First-principles data

formula & space group & case & theory & computed minimum direct band gap [eV] & measured \\
\hline
beta-Na2S2 & P63/mmc & - & MS2 & 1.88 & - \\
alpha-Na2B4O7 & P-1 & - & vdW-DF-cx & 4.76 & - \\
rock-salt SrS & Fm-3m & on the r2SCAN+rVV10 structure & DD-r2SCANH with spin-orbit coupling & 4.77 & smallest direct gap = 4.83 eV (NaCl structure, 2 K, at X) \\
La$_{2}$ZrS$_{5}$ (lanthanum zirconium sulfide) & Pnma & at the r²SCAN equilibrium geometry & CAM-B3LYP & 4.65 & - \\